DFT results

Task: estimate the vdW-DF3-opt1 result for tetragonal RuTiCN (space group I-4m2).
Answer: density of states within about 0.2 eV of the Fermi level 0.698 states/eV per atom

Q: What does r²SCAN give for cubic Pd7Ti (space group Fm-3m)?
A: The density of states within about 0.2 eV of the Fermi level is 1.002 states/eV per atom.

Task: estimate the LDA result for trigonal Sn2SiC (space group P3m1) (uniaxial strain ε = +2% along [0001]).
Answer: density of states within about 0.2 eV of the Fermi level 0.206 states/eV per atom and mean Fermi velocity 3.897 10⁵ m/s

Task: estimate the WC result for hexagonal NiRu2Mo (space group P-6m2) (at 1.5 GPa).
Answer: density of states within about 0.2 eV of the Fermi level 1.320 states/eV per atom and mean Fermi velocity 3.083 10⁵ m/s